Simulation summary

[transition-state theory on RPBE//r²SCAN+rVV10] Ti(0001) clean surface, reaction H2O → OH* + H* (dissociative adsorption), slab model with a 1.19 nm² lateral cell (remark: r2SCAN+rVV10 missed its lab check on barriers; its electronic state is in doubt; r2SCAN+rVV10's magnetism here may be an artefact): log10 of the rate constant of crossing the barrier in s⁻¹ (from the adsorbed state, 100 °C) = 9.8, log10 of the rate constant of crossing the barrier in s⁻¹ (from the adsorbed state, 200 °C) = 10.2, log10 of the rate constant of crossing the barrier in s⁻¹ (from the adsorbed state, 300 °C) = 10.5, log10 of the rate constant of crossing the barrier in s⁻¹ (from the adsorbed state, 400 °C) = 10.7